Simulation summary

We ran DFT (PBEsol) on TiO<sub>2</sub> (anatase, 8 f.u.) with Ti partially replaced by 1 Y and 1 Ta (lowest arrangement found, stress-free, space group P1, the ideal anatase cell's axes a ≤ b) (remark: not checked against measurements) and found that its unit cell parameter a is 3.784 Å, its b lattice parameter is 3.843 Å, its cell parameter along the c axis is 10.094 Å, its volume per formula unit is 36.70 Å3 and its largest absolute difference between a cell angle and 90° is 0.4 degrees.
We ran PBEsol (partly with r²SCAN force constants) + T-matrix and Boltzmann transport on a Be-on-Ge substitution in zinc-blende GeSi [F-43m] (ordered model, charge -2, no free-carrier scattering, 1e20 defects/cm³) (remark: the same calculation in r2SCAN missed its lab check on dopants that give free carriers; from a small supercell, whose images affect the defect strongly; the real, disordered material conducts heat much less well) and found that its lattice thermal conductivity at 300 K with defect scattering from the mass difference only is 73.8 W/m-K and its lattice thermal conductivity κ<sub>L</sub> at 300 K including only the force-constant perturbation of the defect is 88.9 W/m-K.
We ran r²SCAN+rVV10 on P substituting for Al at the coincidence interface of Al-terminated θ-CuAl2(001) with two sheets of graphene (one solute atom per 1.08 nm², matched at 3:20 surface cells, rotated by 15°, graphene strained by 3.5% and -0.4%) (remark: not checked against measurements; an idealized interface, with no sites tried inside the graphene) and found that its free-surface segregation energy (substitutional, bulk CuAl<sub>2</sub> reference, solute on the CuAl<sub>2</sub> fracture face, negative = binding) is -0.66 eV.
We ran r²SCAN + T-matrix and Boltzmann transport on Au in an interstitial position in Si (charge +1, no free-carrier scattering) (remark: this method missed its lab check on dopants that give free carriers; rough, as it's largely extrapolated to long waves; rough, as an atom is too loosely held to be harmonic) and found that its lattice thermal conductivity at 300 K for a defect concentration of 1 × 10²¹ cm⁻³ is 11.0 W/m-K.
When a single ruthenium adatom on a pseudomorphic iridium monolayer on ruthenium (0001) is calculated with r²SCAN+rVV10 (remark: functionals disagree on its spin; the added element's arrangement is assumed), the minimum adatom–Ir distance at the TS of the lowest-barrier hop is 2.43 Å, the adatom z coordinate at the saddle point of the easiest hop, with the clean surface's topmost atom at z = 0 is 1.97 Å, the Bader charge at the transition state for the most favourable hop is 0.35 e and the Hirshfeld spin moment (absolute value) of the diffusing adatom at the top of the lowest hopping barrier is 2.48 μ_B.
When an O atom (neighbours Zn at 1.96 Å (which has 4 O), In at 2.08 Å (5 O), In at 2.09 Å (6 O); 3.01 Å from the defect) at an O vacancy (charge 0; the missing O was bonded to 1 In and 2 Ga; nearest metals Ga at 1.6 Å, Ga at 1.6 Å, In at 2.7 Å, Ga at 3.2 Å and Zn at 3.3 Å) in amorphous indium gallium zinc oxide with an atomic ratio of In:Ga:Zn = 2:1:2 (1 eV broadening, energy scale calibrated to ZnO's measured peak) is calculated with r²SCAN with a full core hole (remark: such values missed their lab check; a learned potential made the glass), the oxygen K-edge photoabsorption onset (defined by σ reaching 0.25 Mb) is 531.20 eV, the O K-edge XAS centroid (528–548 eV) is 538.32 eV, the O K-edge XANES peak energy (peak 1 of 2) is 532.4 eV and the O K-edge absorption peak energy (2nd of 2 peaks) is 537.9 eV.
When polar orthorhombic ZrO<sub>2</sub> (space group 29) with a cation-site Sn fraction of 18.8% (stress-free, one quasi-random Zr26Sn6O64 cell, uniform polarization reversal with oxygen crossing the cation planes, through Pbcm) is calculated with DFT (LDA) (remark: not checked against measurements), the barrier height for polarization switching is 127.1 meV per formula unit, the reaction energy of polarization switching, E<sub>final</sub> − E<sub>initial</sub>, without dopant rearrangement is 1.3 meV per formula unit and the spontaneous polarisation along c, taken as half the switched charge is 71.4 μC cm⁻².
When a Zn atom (bonded to 4 O at 1.92 to 2.12 Å) in amorphous InGaZnO4 (cooled at 270 K/ps) (defect-free, quenched sample 5) is calculated with HSE06 on r²SCAN geometries (remark: such values missed their lab check; a learned potential made the glass), the ⁶⁷Zn C_Q is 25.3 MHz.
When the Shockley partial of 90° character in C [Fd-3m] (Burgers vector 1/6⟨112⟩, line along ⟨110⟩, glide plane (111), core structure: glide set, with the single-period reconstruction, dipole array with cores 12 Å apart) is calculated with DFT (r2SCAN) (remark: not checked against measurements), the minimum C-C bond length in the core is 1.47 Å and the longest C–C bond length in the core is 1.67 Å.
When perovskite SrTiO<sub>3</sub> with 1 Sr replaced by La and 1 Ti by Sc in a supercell of 8 formula units (one quasi-random cell, stress-free, space group R3, pseudocubic axes a ≤ b ≤ c) is calculated with PBEsol on r²SCAN+rVV10 geometries (remark: this method missed its lab check), the electronic dielectric constant along a is 5.90, the high-frequency dielectric constant along b is 5.90 and the c-axis electronic dielectric constant is 5.90.
When the gas-phase DEA reaction ScCl<sub>3</sub>(AsH<sub>3</sub>) + e⁻ → ScCl<sub>2</sub>(AsH<sub>3</sub>) + Cl⁻ is calculated with B2GP-PLYP-D3(BJ)//ωB97X-D3(BJ) (remark: not checked against measurements), the 0 K thermochemical threshold energy is 1.91 eV.
We ran ωB97M-V/C-PCM//B3LYP-D4 on the aqueous cleavage of the Si-O bond of Si(OH)-O at a bridgehead of the cage Si(OSiH2O)3SiH (a cluster model of SiO2) by H3PO4 (3 further explicit waters, etchant at 1 mol/L, associative path) (remark: this method missed its lab check) and found that its ΔG‡ at 25 °C (maximum rise in G from the reactants or any prior minimum) is 78.5 kJ mol⁻¹ and its log10(k<sub>Eyring</sub>/s⁻¹) per bond at 25 °C with 1 mol/L etchant is -1.0.
We ran r²SCAN+rVV10 on single K atom on freestanding single-vacancy (SV) graphene, one C atom removed (where it lands) (remark: this method missed its lab check) and found that its distance from the sheet's mid-plane is 2.45 Å.
When wurtzite Al0.83Sc0.17N with Lu on 2.08% of the cation sites (stress-free, one quasi-random Al39Sc8LuN48 cell, single domain) is calculated with r²SCAN+rVV10, the frozen-ion piezoelectric stress coefficient e33 is -0.50 C/m², the ion-relaxation contribution to e33 is 2.45 C/m² and the C33 at fixed internal atomic coordinates is 407 GPa.
When a free pair of neutral vanadium and technetium atoms (lowest electronic state found, the interaction energy over the bare nuclei's repulsion) is calculated with scalar-relativistic r²SCAN (remark: not checked against measurements), the screening function at an interatomic distance of 0.25 Å is 0.178, the screening function at an interatomic distance of 0.3 Å is 0.142, the screening function at an interatomic distance of 0.35 Å is 0.110, the screening function at an interatomic distance of 0.4 Å is 0.0878, the screening function at an interatomic distance of 0.45 Å is 0.0710 and the screening function at an interatomic distance of 0.5 Å is 0.0579.
We ran PBEsol on HSE06 geometries on the model's 8 O atoms bonded to two Al and one Si in the amorphous Al2O3 in a stack of Al<sub>2</sub>O<sub>3</sub>/4H-SiC(0001) interface (remark: atoms' shifts narrowly missed their lab check; one small model of the interface) and found that its average initial-state oxygen 1s core-level binding energy shift with respect to the mean line position within the amorphous Al<sub>2</sub>O<sub>3</sub> is -0.02 eV, its min. initial-state O 1s CLS (vs. a-Al<sub>2</sub>O<sub>3</sub> interior average) is -0.36 eV and its maximum initial-state O 1s XPS chemical shift, measured from the mean peak position inside the amorphous Al<sub>2</sub>O<sub>3</sub> is 0.50 eV.
When interstitial hydrogen just below the silicon-terminated (112) surface of tetragonal WSi<sub>2</sub> (the most weakly bound atom of an adsorbed layer of 9.7 H atoms/nm² (8 per cell), with the others left on the surface, most stable site 2.15 to 4.3 Å deep) is calculated with rev-vdW-DF2, the z(H) − z(top atoms of clean surface) is -3.58 Å, the shortest H–Si distance is 1.78 Å, the shortest H–W distance is 1.84 Å, the nearest-neighbor H–H distance between this atom and the rest of the layer is 4.68 Å and the QTAIM charge of H is -0.57 e.
We ran scalar-relativistic LDA on an isolated pair of neutral V and Hg atoms (lowest electronic state found, relative to the separate atoms) (remark: not checked against measurements) and found that its pair potential V(r) at r = 0.3 Å is 10214.2 eV, its pair potential V(r) at r = 0.35 Å is 6815.7 eV, its pair potential V(r) at r = 0.4 Å is 4653.1 eV, its pair potential V(r) at r = 0.45 Å is 3274.6 eV, its pair potential V(r) at r = 0.5 Å is 2372.9 eV and its pair potential V(r) at r = 0.6 Å is 1312.8 eV.
When Se on S's site in free-standing monolayer MoSSe (Janus 2H) is calculated with hybrid DFT (HSE06), the favoured charge state q for E<sub>F</sub> in the middle of the gap is 0.00 e and the only thermodynamically stable charge state is 0.00 e.
We ran detailed balance with unit sticking on RPBE//rev-vdW-DF2 on the BHF<sub>2</sub>/Mo(111) adsorption system (remark: the same calculation in rev-vdW-DF2 missed its lab check on binding energies) and found that its log10 of the desorption rate constant in s⁻¹ at 200 °C is 10.5, its log10 of the desorption rate constant in s⁻¹ at 300 °C is 11.6 and its log10 of the desorption rate constant in s⁻¹ at 400 °C is 12.3.
When Cl in an interstitial position in Ag [Fm-3m] is calculated with DFT (PBEsol) (remark: not checked against measurements), the formation energy relative to the most stable Cl site is 2.23 eV.
We ran RPBE-D3//r²SCAN+rVV10 on Ru(EtCp)2 adsorbed on bare rutile SnO2(110) (coverage 0.78 per nm², intact) (remark: not checked against measurements; depends on the slab's thickness) and found that its binding energy to the surface (negative if bound) is -1.27 eV.
We ran RPBE//rev-vdW-DF2 on the elementary step hfac* + CH<sub>3</sub>OH* → H(hfac)* + CH<sub>3</sub>O* over Rh(211) (Hhfac: hexafluoroacetylacetone (enol), hfac: hexafluoroacetylacetonate) and found that its reaction barrier referenced to the separately adsorbed reactants is 0.19 eV.
When the reaction O-H* + CoCp2 → O-Co(C5H5)* + CpH (first ligand exchange) on hydroxylated α-Al<sub>2</sub>O<sub>3</sub>(0001) with 15.3 bridging OH/nm² (1.37 nm² cell) is calculated with transition-state theory on HSE06-D3(BJ)//r²SCAN+rVV10 (remark: r2SCAN+rVV10 missed its lab check on barriers; a higher saddle may lie on the way; a lower path may exist; a spin crossing wasn't calculated; its electronic state is in doubt; the path was followed in a higher electronic state), the base-10 logarithm of the rate constant (s⁻¹) at 100 °C, with the adsorbed state as the initial state is -16.5, the base-10 logarithm of the rate constant (s⁻¹) at 200 °C, with the adsorbed state as the initial state is -10.3, the base-10 logarithm of the rate constant (s⁻¹) at 300 °C, with the adsorbed state as the initial state is -6.3 and the base-10 logarithm of the rate constant (s⁻¹) at 400 °C, with the adsorbed state as the initial state is -3.4.
We ran ωB97X-D3(BJ) on the TiBr<sub>4</sub> + BCl<sub>3</sub> → TiBr<sub>3</sub>Cl + BBrCl<sub>2</sub> TS (ligand exchange, gas phase) (singlet path, step 1 of 2) and found that its Ti-Br bond length (bond that breaks during the reaction) is 2.43 Å, its Mayer bond order of the Ti–Br bond broken in the reaction is 0.89, its B-Cl bond length (bond that breaks during the reaction) is 1.84 Å, its Mayer bond order of the B–Cl bond broken in the reaction is 1.00, its Ti–Cl distance (bond formed in the reaction) is 2.66 Å and its Mayer bond order for the titanium–chlorine bond established in the course of the reaction is 0.40.
We ran r²SCAN+rVV10 on monoclinic (P21/c) ZrO<sub>2</sub> with Gd on 12.5% and Si on 6.25% of cation sites and compensating vacancies on 3.12% of O sites (stress-free, one quasi-random Zr26Gd4Si2O62 cell) (remark: not checked against measurements) and found that its polycrystalline bulk modulus in the Hill approximation is 167 GPa and its VRH shear modulus is 76 GPa.
We ran harmonic transition-state theory on rev-vdW-DF2 on the reaction Al(CH2CHCH2)* → Al* + CH2CHCH2* on Al/Co-terminated CoAl(110) (remark: this method missed its lab check on barriers) and found that its log10(k<sub>f</sub>/s⁻¹) at 200 °C is 5.0, its log10(k<sub>f</sub>/s⁻¹) at 300 °C is 6.5, its log10(k<sub>f</sub>/s⁻¹) at 400 °C is 7.6 and its base-10 logarithm of the per-site reverse rate constant in s⁻¹ at 300 °C and unit coverages is 7.6.
We ran HSE06 on r²SCAN geometries on a Zn atom (bonded to 4 O; 2.99 Å from the defect) at an O vacancy (charge +2; the missing O was bonded to 2 In and 2 Zn; nearest metals Zn at 2.1 Å, In at 2.3 Å, In at 2.5 Å, Zn at 3.0 Å and Zn at 3.1 Å) in a-InZnO (In:Zn = 1:1) (remark: such values missed their lab check; a learned potential made the glass) and found that its ⁶⁷Zn C_Q is -13.4 MHz.
We ran ωB97M-V/C-PCM//B3LYP-D4 on the aqueous cleavage of the Hf-N bond of Hf(NH2)3-NHHf(NH2)3 (a cluster model of a nitrogen-rich nitride of Hf) by H2O2 (keeping its O-O bond) (3 further explicit waters, etchant at 1 mol/L, a path on which the metal first binds the new group) (remark: this method missed its lab check; in ωB97M-V/SMD it lies below a neighboring minimum, so is no barrier from that side; includes the metal's uptake of water; the metal may hold too few waters; forms with a further bridge, which can be much lower, were left out) and found that its relative Gibbs energy of TS3 (Hf-N scission, 25 °C, separated reactants = 0) is -428.1 kJ mol⁻¹.
We ran DFT (r2SCAN) on the Sc adatom on the Al-terminated ScAl(100) surface (CsCl structure) (ideal cut, lowest-energy termination) (remark: this method missed its lab check on pure metals' adatoms; its lowest form is Sc on Al's site plus Al adatom; uses lower magnetic states in which it wasn't relaxed) and found that its migration energy barrier is 0.78 eV, its Arrhenius activation energy for diffusion (formation + migration), stoichiometric material at 300 °C is 1.49 eV and its saddle-point energy relative to the unreconstructed defect is 0.77 eV.
We ran binary-encounter-Bethe (BEB) theory on Hartree-Fock orbitals with an ωB97M-V threshold on gaseous Ni(acac)2 (name: bis(acetylacetonato)nickel) (remark: not checked against measurements; its ionization threshold is unsure; Hartree-Fock's electronic state may differ from DFT's; a ground state's spin is unsure; spin-contaminated) and found that its k<sub>ion</sub> (Maxwellian electrons, k<sub>BT</sub> = 2 eV) is 7.1e-16 m³/s, its k<sub>ion</sub> (Maxwellian electrons, k<sub>BT</sub> = 3 eV) is 5e-15 m³/s, its k<sub>ion</sub> (Maxwellian electrons, k<sub>BT</sub> = 5 eV) is 3.1e-14 m³/s and its k<sub>ion</sub> (Maxwellian electrons, k<sub>BT</sub> = 10 eV) is 1.7e-13 m³/s.
When the gas-phase reaction ZrH(NMe2)3 → Zr(NMe2)3 + H is calculated with ωB97M-V//PBE0-D3(BJ) (remark: not checked against measurements), the bond dissociation enthalpy (BDE) at 298 K is 329.4 kJ mol⁻¹, the ΔG (298 K, 1 bar) is 295 kJ mol⁻¹, the ΔG (500 K, 1 bar) is 272 kJ mol⁻¹ and the ΔG (700 K, 1 bar) is 248 kJ mol⁻¹.